Simulation summary

Si2Ti (space group Fddd, No. 70), Si interstitial, with a the shortest axis and c the longest by r²SCAN + defect scattering theory (remark: not checked against measurements; a host atom left its site as it relaxed; another form has nearly the same energy) -> average residual resistivity per at.% over crystal directions, dilute limit 8.83 μΩ cm per at.%, Δρ0,a/c in the dilute limit 7.23 μΩ cm per at.%, b-axis residual resistivity per atomic percent in the dilute limit 9.88 μΩ cm per at.%, dilute-limit defect resistivity per at.% for current along c 9.37 μΩ cm per at.%
free-standing TiO2(100) thin film (rutile, P42/mnm, 6 cation layers), 2×2 cell, with 5 H2O taken up on each face per 54 Å² cell by LDA on r²SCAN+rVV10 geometries (remark: not checked against measurements; these methods wrongly put other TiO2 phases below rutile) -> energy relative to bulk rutile (P42/mnm) and isolated H2O at 0 K -254.3 meV per cation
hydroxylated m-HfO2(-111) with terminal and bridging OH coverages of 2.3 and 2.3 nm⁻², surface Hf atom (bonded to 7 O; 1.8 Å below the adsorbate-free surface's top heavy atom) beside reacted BuPO3H2 (split into C4H10O3P (on Hf) and H (on O)), coverage 0.76 per nm² by r²SCAN+rVV10 (remark: other products may be lower) -> smallest bonded Hf–O distance 2.05 angstrom, longest Hf–O bond length 2.29 angstrom
amorphous Ga-Zn mixed oxide with a molar Ga-to-Zn ratio of 1:2, O atom (bonded to 1 Ga and 3 Zn at 1.87 to 2.16 Å), defect-free, quenched sample 1 by LAK on r²SCAN geometries (remark: such values missed their lab check; a learned potential made the glass) -> ¹⁷O NMR quadrupolar coupling parameter C_Q 3.05 MHz
cyclo[CH2CHCHCHCHCHCHCH] on Si-terminated PtSi(011) (axes b < a < c) by optB88-vdW//rev-vdW-DF2 (remark: the same calculation in rev-vdW-DF2 missed its lab check) -> formation energy referenced to gas-phase CH4 and H2 7.50 eV
breaking of the Si–O bond in the SiO2 model compound Si(OSiH3)(OH)2-OSiH3 by ethanoic acid under aqueous conditions, 3 further explicit waters, etchant at 1 mol/L, associative path by PBE0-D3(BJ)/SMD//B3LYP-D4 (remark: this method missed its lab check; the change with temperature is unreliable) -> log10 of the Eyring rate constant per bond (s⁻¹) at 80 °C and 1 M etchant -0.9
4H-CSi, C-site Er, 4H polytype, quasi-cubic (k) C site, charge +2, 1 unpaired electron, Er relaxed off the site, no free-carrier scattering, 1e20 defects/cm³, averaged over directions by PBEsol (partly with r²SCAN force constants) + T-matrix and Boltzmann transport (remark: the same calculation in r2SCAN missed its lab check on dopants that give free carriers; the defect's scattering is probably a little low; leaves out scattering by the defect's spin or reorientation; from a small supercell, whose images affect the defect strongly) -> lattice thermal conductivity at 300 K with a boundary scattering length of 20 nm 19.3 W/m-K, lattice thermal conductivity at 300 K with a boundary scattering length of 100 nm 33.3 W/m-K, lattice thermal conductivity at 300 K with a boundary scattering length of 1000 nm 44.8 W/m-K
the gas-phase reaction MoBr4 + H2 → MoHBr3 + HBr by PBE0-D3(BJ) (remark: not checked against measurements) -> ΔH(298 K) of reaction 110.1 kJ mol⁻¹, entropy of reaction at 298 K and 1 bar 45 J/(mol K)
AlHF* → AlH* + F* on Mo(110) by RPBE//rev-vdW-DF2 -> reaction barrier measured from the adsorbed reactant 1.25 eV
β-Si3N4(0001) with 6.0 F and 6.0 NH per nm², C atom (in C4H10AlO; bonded to H, O and 2 C) of reacted AlMe2(OiPr) (split into C4H10AlFO (with F from the slab, on F) and CH3 (on Si)), coverage 0.67 per nm² by r²SCAN ΔSCF on r²SCAN+rVV10 geometries (remark: not checked against measurements; other products may be lower) -> ΔEB(C 1s) relative to C bound to H, O and 2 C in the free Me2Al(OiPr) molecule -0.62 eV, initial-state part of the C 1s shift (relative to C bonded to H, O and 2 C in gaseous AlMe2(OiPr)) 0.08 eV, final-state (screening) part of the C 1s shift (relative to C bonded to H, O and 2 C in gaseous AlMe2(OiPr)) -0.70 eV
perovskite SrTiO3 with 1 Ti replaced by Zr in a supercell of 4 formula units, (111) film clamped to the lattice of SrRuO3, space group P1, pseudocubic axes a ≤ b ≤ c by PBEsol (remark: not checked against measurements; for one orientation of the dopants; omits the quantum motion that keeps real SrTiO3 non-polar; includes local shifts around the defects) -> average Ti polar off-centering along a 0.035 angstrom, site-averaged Ti polar displacement δb 0.035 angstrom, mean Ti polar displacement along the c axis 0.077 angstrom
rammelsbergite (As2Ni), r2SCAN structure, axes c < a < b by r²SCAN -> Sharvin conductance per unit area through the (111) plane 0.473 ×10¹⁵ S/m²